DFT results

crystal	symmetry	functional	remark	enthalpy of formation [eV atom⁻¹]
NiPtRhW	No. 119	HSE06 hybrid DFT	-	-0.28
TiWCoCu	Pmmm	HSE06 hybrid DFT	-	0.33
NbTaCSe2	No. 12	r²SCAN+D3(BJ)	-	-0.93
Ge2BiSbTe5	No. 8	rSCAN	doubtful: it includes the strain energy of another functional's geometry	-0.06
Zn4SSe2Te	R3m	r²SCAN+SOC	-	-0.77
TaNb2Co6Ga3	Immm	MACE-MPA-0 (machine-learned potential)	-	-0.33
Al3AgAs2Te2	No. 115	r2SCAN meta-GGA	-	-0.50
ordered Hg0.5Mg0.5S0.75Se0.25	No. 25	DFT (PBEsol)	-	-0.77